* lone Cu adatom on an Sn-doped Cu(100) surface (1/4 of top-layer sites substituted): transition-state theory on r2SCAN+rVV10 (remark: not checked against measurements; the adatom is partly embedded, or the surface buckles under it; the added element's arrangement is assumed; the prefactor is assumed, and may be tenfold off) adatom-surface atom exchange rate per path at 25 °C 3.2e+06 s⁻¹, adatom-surface atom exchange rate per path at 100 °C 5.8e+07 s⁻¹, adatom-surface atom exchange rate per path at 250 °C 1.6e+09 s⁻¹, adatom-surface atom exchange rate per path at 400 °C 1e+10 s⁻¹